Simulation summary

Sr5PtAg2 (P-1, no. 2), cobalt at the platinum position, 1 of 4 replaced
functional: GAM
remark: doubtful: it includes the strain energy of another functional's geometry
substitution energy: 3.5 eV

C14 Laves phase TaCo2, zinc at the cobalt position (site 1 of 2), 1 of 24 replaced
functional: HSE06
remark: doubtful
substitution energy: -0.1 eV

C-type Y2O3, tantalum at the yttrium position (site 1 of 2), 1 of 16 replaced
functional: r2SCAN
substitution energy: 5.2 eV

PuPt2Si2 (Cmme, no. 67), antimony at the silicon position (4-fold site), 1 of 12 replaced
functional: PET-OMat-S (machine-learned potential)
remark: not the ground state
substitution energy: 1.5 eV